Relaxed structures from a DFT study of Fe on Si's site at the C core of the 90° Shockley partial in SiC (F-43m)

They can include metastable forms and reference structures, such as a clean host or a free molecule. Learned potentials proposed many of the starting structures, and made any amorphous part.

The defect in the dipole's cell (C288FeSi287, charge +2, net moment 4 μB), relaxed in r2SCAN:
576
Lattice="15.0888 -15.1411 0.0158 16.9147 15.1411 -0.0209 0 0 12.3218" pbc="T T T"
C 8.446 -7.872 0.012
C 15.644 -5.362 0.004
C 20.922 -5.391 0.005
Si 22.693 -4.805 0.017
Si 6.601 -4.698 0.009
Si 17.43 -4.737 0.002
C 22.741 -2.92 0.016
C 27.832 -2.904 0.013
C 6.525 -2.804 0.004
C 12.193 -2.819 0.001
C 17.536 -2.846 0.001
Si 2.874 -2.199 0.008
Si 14.033 -2.197 0.003
C 2.621 -0.31 0.026
C 14.293 -0.312 0.006
Si 0.809 0.325 0
Si 6.046 0.367 0.021
C 16.281 2.212 0
C 27.277 2.179 -0.005
Si 18.085 2.842 -0.004
Si 12.826 2.903 -0.001
C 18.157 4.732 0.001
C 23.557 4.694 0.016
C 12.866 4.767 0.005
Si 25.361 5.347 -0.003
Si 14.63 5.381 0.003
Si 19.954 5.351 0.004
C 9.339 7.241 -0.003
C 14.635 7.258 0.006
C 19.969 7.25 0.001
Si 11.102 7.854 0.02
Si 16.401 7.889 -0.001
Si 21.757 7.887 0.003
C 11.075 9.721 0.048
C 16.361 9.777 -0.005
C 21.731 9.79 -0.006
Si 12.822 10.36 0.007
Si 18.127 10.408 -0.008
C 18.029 12.299 -0.016
Si 14.464 12.912 -0.015
Si 10.926 0.505 0.123
Si 23.564 2.772 0.051
Si 24.493 -2.337 0.16
C 25.113 -0.493 0.537
Si 8.8 0.511 1.18
C 26.527 -0.484 1.306
C 13.056 -12.929 1.541
Si 14.819 -12.291 1.547
C 14.741 -10.404 1.546
C 20.031 -10.37 1.53
Si 11.147 -9.782 1.547
Si 16.507 -9.771 1.545
C 11.138 -7.872 1.544
C 16.49 -7.886 1.544
C 21.774 -7.887 1.538
Si 18.259 -7.257 1.543
Si 12.935 -7.246 1.546
C 18.286 -5.377 1.543
C 7.55 -5.296 1.545
C 12.968 -5.346 1.546
Si 20.057 -4.772 1.545
Si 9.367 -4.662 1.508
Si 14.773 -4.728 1.545
C 20.136 -2.892 1.539
C 14.879 -2.834 1.548
C 9.407 -2.73 1.452
Si 11.332 -2.155 1.527
Si 16.697 -2.206 1.54
C 22.198 -0.466 1.491
C 16.947 -0.319 1.53
Si 18.776 0.308 1.502
Si 30.172 0.32 1.51
C 3.261 2.228 1.532
C 13.647 2.224 1.541
C 18.97 2.195 1.53
C 8.449 2.319 1.468
Si 20.806 2.795 1.531
Si 26.301 2.781 1.537
Si 4.981 2.905 1.514
Si 15.428 2.854 1.54
Si 10.203 2.95 1.527
C 15.496 4.739 1.542
C 20.855 4.701 1.542
C 26.268 4.701 1.531
C 10.219 4.796 1.539
Si 6.696 5.4 1.508
Si 11.99 5.385 1.545
Si 17.277 5.369 1.54
C 17.291 7.26 1.54
C 22.67 7.252 1.545
Si 13.747 7.876 1.547
Si 19.072 7.889 1.538
C 13.709 9.755 1.549
C 19.04 9.786 1.534
Si 15.461 10.397 1.536
Si 20.82 10.428 1.533
C 15.365 12.285 1.523
Si 17.107 12.93 1.522
C 16.886 14.823 1.515
Si 23.544 -7.3 1.55
Si 7.547 -7.229 1.555
C 23.535 -5.451 1.559
Si 25.28 -4.841 1.623
C 3.824 -2.815 1.553
Si 21.906 -2.319 1.551
Si 26.946 -2.33 1.561
Si 5.608 -2.151 1.565
C 5.335 -0.262 1.609
C 11.739 -0.295 1.588
Si 3.474 0.345 1.56
Si 13.499 0.337 1.557
C 24.467 2.188 1.616
Si 22.66 5.33 1.559
C 11.986 7.248 1.557
C 25.24 -2.983 1.71
Fe 23.995 0.262 1.889
C 9.09 -0.277 2.912
Si 8.595 -2.112 3.026
C 29.269 -0.331 3.007
Si 21.382 0.244 3.019
Si 27.406 0.285 2.975
Si 7.58 2.951 3.017
C 7.58 4.8 3.044
C 15.716 -12.926 3.086
Si 17.464 -12.284 3.09
C 12.056 -10.415 3.085
C 17.395 -10.403 3.085
Si 13.839 -9.777 3.085
Si 19.148 -9.763 3.08
C 8.445 -7.879 3.093
C 13.825 -7.884 3.084
C 19.129 -7.893 3.083
Si 15.608 -7.256 3.084
Si 20.891 -7.283 3.081
Si 10.24 -7.226 3.081
C 15.644 -5.366 3.084
C 20.896 -5.427 3.086
C 10.257 -5.298 3.07
Si 22.66 -4.865 3.095
Si 12.082 -4.702 3.085
Si 17.428 -4.74 3.083
Si 6.652 -4.642 3.091
C 22.656 -3.039 3.094
C 17.532 -2.851 3.081
C 27.836 -2.894 3.101
C 12.163 -2.802 3.095
C 6.646 -2.671 3.09
Si 2.866 -2.201 3.086
Si 14.024 -2.191 3.089
Si 19.321 -2.237 3.076
C 2.626 -0.308 3.085
C 14.293 -0.306 3.107
C 19.574 -0.347 3.059
Si 0.821 0.325 3.068
Si 16.108 0.326 3.083
Si 10.867 0.356 3.096
C 21.683 2.132 3.092
C 11.016 2.241 3.062
C 16.288 2.213 3.077
C 27.251 2.174 3.052
C 5.826 2.346 3.066
Si 18.091 2.841 3.072
Si 29.044 2.83 3.056
Si 12.793 2.861 3.077
C 12.846 4.739 3.083
C 18.162 4.733 3.077
C 23.557 4.679 3.117
Si 25.362 5.338 3.079
Si 9.343 5.4 3.074
Si 14.62 5.367 3.081
Si 19.96 5.354 3.079
C 14.628 7.248 3.084
C 9.337 7.252 3.083
C 19.979 7.261 3.077
Si 11.104 7.85 3.101
Si 16.396 7.883 3.079
Si 21.772 7.902 3.081
C 11.083 9.708 3.127
C 16.358 9.772 3.075
C 21.762 9.828 3.073
Si 12.822 10.361 3.094
Si 18.123 10.405 3.071
C 18.024 12.296 3.062
Si 14.46 12.919 3.054
Si 6 0.502 3.198
Si 23.56 2.749 3.163
Si 24.325 -2.364 3.256
C 23.752 -0.585 3.94
Si 8.119 0.517 4.267
C 22.305 -0.527 4.469
C 26.718 -0.375 4.543
C 13.041 -12.935 4.619
Si 14.812 -12.297 4.625
C 14.736 -10.408 4.627
C 20.031 -10.367 4.629
Si 11.154 -9.776 4.626
Si 16.504 -9.774 4.626
C 11.141 -7.87 4.621
C 16.487 -7.889 4.625
C 21.777 -7.884 4.622
Si 18.256 -7.26 4.623
Si 23.545 -7.289 4.639
Si 7.545 -7.232 4.633
Si 12.937 -7.246 4.623
C 18.282 -5.381 4.625
C 23.539 -5.433 4.647
C 7.549 -5.301 4.631
C 12.971 -5.349 4.621
Si 20.052 -4.781 4.626
Si 9.364 -4.666 4.623
Si 14.774 -4.73 4.623
C 20.12 -2.905 4.626
C 3.808 -2.831 4.621
C 14.883 -2.839 4.623
C 9.401 -2.733 4.622
Si 21.882 -2.368 4.622
Si 26.952 -2.268 4.632
Si 5.579 -2.155 4.626
Si 16.696 -2.206 4.621
C 16.943 -0.32 4.618
Si 3.42 0.34 4.64
Si 13.443 0.345 4.645
Si 18.75 0.313 4.603
Si 30.153 0.314 4.569
C 3.256 2.229 4.619
C 13.637 2.225 4.62
C 18.957 2.2 4.613
C 8.439 2.32 4.554
Si 20.784 2.812 4.617
Si 26.347 2.815 4.628
Si 4.979 2.91 4.62
Si 10.197 2.908 4.598
Si 15.427 2.85 4.617
C 15.494 4.737 4.62
C 20.846 4.711 4.621
C 26.282 4.714 4.616
C 10.216 4.769 4.609
Si 22.651 5.337 4.641
Si 6.698 5.399 4.596
Si 11.984 5.375 4.625
Si 17.277 5.365 4.618
C 11.985 7.241 4.637
C 17.29 7.256 4.618
C 22.667 7.255 4.625
Si 13.747 7.87 4.626
Si 19.071 7.884 4.617
C 13.712 9.746 4.626
C 19.037 9.78 4.611
Si 15.46 10.397 4.614
Si 20.815 10.419 4.611
C 15.364 12.289 4.599
Si 17.108 12.931 4.599
C 16.887 14.825 4.58
Si 25.291 -4.826 4.682
C 25.264 -2.96 4.737
Si 11.295 -2.157 4.65
C 5.181 -0.286 4.677
C 11.577 -0.269 4.692
C 24.561 2.138 4.73
Si 24.997 0.278 5.005
C 7.824 -0.286 5.981
Si 8.321 -2.146 6.099
C 19.626 -0.342 6.111
C 29.359 -0.337 6.122
Si 21.486 0.259 6.08
Si 27.571 0.267 6.081
C 21.689 2.153 6.139
C 5.874 2.256 6.145
Si 7.587 2.938 6.105
C 7.58 4.789 6.13
Si 9.345 5.388 6.149
C 18.029 12.299 6.143
Si 14.468 12.909 6.141
C 15.711 -12.926 6.167
Si 17.459 -12.283 6.17
C 12.055 -10.412 6.168
C 17.396 -10.399 6.167
Si 13.838 -9.775 6.168
Si 19.147 -9.745 6.162
C 8.443 -7.881 6.173
C 13.823 -7.881 6.166
C 19.136 -7.873 6.163
Si 15.607 -7.254 6.166
Si 20.904 -7.26 6.163
Si 10.242 -7.239 6.162
C 15.642 -5.363 6.166
C 20.924 -5.387 6.169
C 10.271 -5.326 6.15
Si 22.696 -4.796 6.187
Si 6.6 -4.699 6.169
Si 12.09 -4.715 6.162
Si 17.428 -4.737 6.165
C 22.747 -2.907 6.19
C 27.838 -2.912 6.165
C 6.525 -2.804 6.165
C 12.192 -2.821 6.162
C 17.532 -2.847 6.163
Si 2.874 -2.199 6.169
Si 14.032 -2.198 6.163
Si 19.326 -2.226 6.16
C 2.621 -0.31 6.186
C 14.292 -0.313 6.164
Si 0.81 0.324 6.16
Si 16.096 0.325 6.152
Si 6.046 0.367 6.182
C 16.281 2.212 6.158
C 27.268 2.159 6.159
C 11.068 2.345 6.154
Si 18.084 2.842 6.154
Si 23.539 2.759 6.222
Si 29.047 2.835 6.15
Si 12.827 2.903 6.16
C 18.156 4.732 6.159
C 23.551 4.681 6.182
C 12.866 4.767 6.165
Si 25.353 5.334 6.16
Si 14.631 5.38 6.163
Si 19.953 5.352 6.162
C 9.339 7.241 6.159
C 14.635 7.258 6.166
C 19.968 7.25 6.159
Si 11.102 7.855 6.179
Si 16.401 7.888 6.159
Si 21.756 7.885 6.163
C 11.076 9.722 6.205
C 16.361 9.777 6.155
C 21.731 9.788 6.154
Si 12.825 10.358 6.165
Si 18.126 10.408 6.151
Si 24.516 -2.32 6.337
Si 10.926 0.504 6.284
C 25.066 -0.496 6.792
Si 8.801 0.511 7.341
C 26.593 -0.491 7.479
C 9.407 -2.731 7.613
C 8.45 2.318 7.629
C 13.054 -12.933 7.702
Si 14.817 -12.292 7.708
C 14.74 -10.405 7.707
C 20.032 -10.369 7.691
Si 11.134 -9.799 7.709
Si 16.507 -9.77 7.706
C 11.131 -7.884 7.705
C 16.491 -7.885 7.705
C 21.776 -7.885 7.7
Si 12.931 -7.252 7.707
Si 18.26 -7.253 7.705
Si 23.546 -7.297 7.712
Si 7.545 -7.23 7.716
C 12.965 -5.35 7.707
C 18.29 -5.371 7.705
C 23.541 -5.449 7.721
C 7.55 -5.297 7.705
Si 20.062 -4.759 7.708
Si 9.367 -4.664 7.669
Si 14.77 -4.73 7.707
C 20.144 -2.874 7.703
C 3.823 -2.815 7.714
C 14.876 -2.836 7.709
Si 21.915 -2.279 7.719
Si 26.964 -2.329 7.717
Si 5.607 -2.151 7.727
Si 11.332 -2.156 7.687
Si 16.692 -2.206 7.702
C 22.168 -0.388 7.661
C 11.74 -0.295 7.748
C 16.933 -0.319 7.69
Si 3.473 0.345 7.722
Si 13.5 0.336 7.717
Si 18.755 0.311 7.666
Si 30.175 0.316 7.669
C 3.261 2.228 7.693
C 13.648 2.224 7.701
C 18.962 2.198 7.69
Si 26.271 2.736 7.706
Si 20.793 2.807 7.697
Si 4.981 2.906 7.675
Si 15.43 2.853 7.701
Si 10.203 2.95 7.688
C 15.496 4.739 7.703
C 20.849 4.708 7.702
C 26.245 4.67 7.694
C 10.22 4.795 7.699
Si 22.654 5.332 7.722
Si 6.697 5.401 7.67
Si 11.99 5.385 7.705
Si 17.277 5.368 7.701
C 11.987 7.248 7.716
C 17.29 7.259 7.7
C 22.668 7.253 7.705
Si 13.747 7.876 7.707
Si 19.072 7.889 7.699
C 13.71 9.754 7.708
C 19.039 9.786 7.695
Si 15.461 10.396 7.696
Si 20.819 10.428 7.693
C 15.367 12.283 7.683
Si 17.108 12.93 7.682
C 16.889 14.822 7.676
Si 25.288 -4.838 7.786
C 5.334 -0.262 7.771
C 24.383 2.111 7.81
C 25.261 -2.994 7.876
Si 23.911 0.24 8.033
C 9.092 -0.277 9.072
Si 27.408 0.275 9.114
C 15.716 -12.926 9.247
C 12.054 -10.418 9.245
C 17.396 -10.402 9.246
Si 13.837 -9.778 9.245
Si 19.149 -9.761 9.241
C 13.824 -7.884 9.245
C 19.132 -7.89 9.243
Si 15.608 -7.255 9.245
Si 20.894 -7.278 9.241
Si 10.238 -7.228 9.242
C 15.644 -5.365 9.245
C 20.902 -5.42 9.246
C 10.257 -5.3 9.231
Si 12.081 -4.703 9.246
Si 17.429 -4.737 9.244
C 22.673 -3.024 9.25
C 17.531 -2.849 9.242
Si 2.865 -2.201 9.248
Si 19.319 -2.227 9.24
Si 8.595 -2.111 9.187
C 2.625 -0.309 9.247
C 19.546 -0.338 9.221
C 29.277 -0.333 9.171
Si 0.819 0.325 9.231
Si 16.106 0.326 9.248
Si 21.337 0.268 9.188
C 11.017 2.241 9.223
C 16.287 2.213 9.24
C 27.249 2.17 9.217
C 5.826 2.346 9.227
Si 18.09 2.841 9.237
Si 29.039 2.827 9.216
Si 12.793 2.861 9.238
Si 7.58 2.951 9.178
C 12.847 4.739 9.244
C 18.161 4.734 9.239
C 7.581 4.8 9.205
Si 25.354 5.336 9.241
Si 9.344 5.4 9.235
Si 14.62 5.367 9.243
Si 19.959 5.357 9.243
C 14.628 7.248 9.246
C 9.339 7.251 9.243
C 19.978 7.263 9.239
Si 16.396 7.883 9.241
Si 21.771 7.905 9.242
C 16.357 9.772 9.237
C 21.762 9.829 9.233
Si 18.123 10.405 9.233
C 18.023 12.296 9.224
Si 14.464 12.918 9.216
Si 17.464 -12.284 9.25
C 8.443 -7.88 9.253
Si 22.666 -4.851 9.252
Si 6.651 -4.641 9.251
C 27.844 -2.899 9.265
C 12.162 -2.802 9.256
C 6.646 -2.67 9.25
Si 14.022 -2.192 9.251
C 14.292 -0.307 9.27
Si 10.869 0.356 9.257
C 21.662 2.155 9.258
Si 23.531 2.771 9.333
C 23.548 4.688 9.282
Si 11.106 7.849 9.263
C 11.088 9.703 9.29
Si 12.825 10.36 9.255
Si 24.351 -2.348 9.422
Si 6.001 0.501 9.36
C 23.838 -0.515 9.883
Si 8.118 0.517 10.427
C 22.31 -0.51 10.568
C 26.733 -0.37 10.703
Si 30.147 0.315 10.732
C 8.439 2.32 10.714
C 16.883 14.825 10.746
C 13.042 -12.934 10.779
Si 14.812 -12.296 10.785
C 14.737 -10.407 10.786
C 20.031 -10.366 10.79
Si 11.156 -9.772 10.785
Si 16.505 -9.773 10.786
C 11.143 -7.867 10.781
C 16.489 -7.887 10.786
C 21.778 -7.884 10.782
Si 18.258 -7.257 10.783
Si 23.546 -7.288 10.797
Si 7.545 -7.229 10.793
Si 12.938 -7.244 10.784
C 18.285 -5.379 10.784
C 23.543 -5.434 10.803
C 7.549 -5.299 10.791
C 12.971 -5.348 10.782
Si 20.056 -4.774 10.783
Si 25.296 -4.828 10.843
Si 9.364 -4.664 10.783
Si 14.775 -4.729 10.784
C 20.131 -2.898 10.781
C 3.808 -2.831 10.782
C 14.883 -2.838 10.785
C 9.402 -2.733 10.782
Si 21.898 -2.338 10.767
Si 26.956 -2.267 10.791
Si 5.578 -2.154 10.787
Si 11.295 -2.156 10.812
Si 16.696 -2.206 10.783
C 5.18 -0.286 10.838
C 16.941 -0.319 10.786
Si 3.42 0.34 10.801
Si 13.444 0.345 10.808
Si 18.749 0.314 10.77
C 3.256 2.229 10.779
C 13.637 2.225 10.782
C 18.956 2.202 10.781
Si 20.783 2.815 10.786
Si 26.35 2.826 10.785
Si 4.979 2.91 10.781
Si 10.197 2.908 10.758
Si 15.427 2.85 10.78
C 15.494 4.737 10.783
C 20.845 4.716 10.788
C 26.285 4.723 10.776
C 10.216 4.769 10.77
Si 22.649 5.348 10.802
Si 6.698 5.399 10.755
Si 11.985 5.375 10.787
Si 17.277 5.366 10.78
C 11.985 7.24 10.8
C 17.29 7.256 10.78
C 22.665 7.263 10.786
Si 13.747 7.871 10.789
Si 19.071 7.885 10.78
C 13.712 9.748 10.791
C 19.036 9.78 10.773
Si 15.46 10.398 10.777
Si 20.815 10.419 10.772
C 15.363 12.29 10.765
Si 17.107 12.931 10.763
C 25.272 -2.967 10.899
C 11.577 -0.269 10.854
C 24.567 2.158 10.879
Si 24.988 0.297 11.054
C 7.825 -0.286 12.141
Si 21.546 0.245 12.214
Si 27.557 0.295 12.236
C 15.711 -12.926 12.328
Si 17.459 -12.283 12.331
C 12.061 -10.404 12.327
C 17.396 -10.399 12.327
Si 13.843 -9.772 12.328
Si 19.147 -9.745 12.323
C 13.826 -7.878 12.326
C 19.136 -7.874 12.324
Si 15.609 -7.253 12.326
Si 20.904 -7.263 12.322
Si 10.245 -7.233 12.323
C 10.273 -5.322 12.311
Si 12.091 -4.713 12.322
Si 19.334 -2.229 12.314
Si 8.321 -2.146 12.259
C 19.651 -0.345 12.272
C 29.342 -0.333 12.293
Si 16.099 0.325 12.317
C 21.712 2.145 12.303
C 5.874 2.256 12.305
C 11.067 2.345 12.315
Si 29.056 2.844 12.308
Si 7.586 2.938 12.266
C 7.579 4.789 12.29
Si 9.345 5.388 12.309
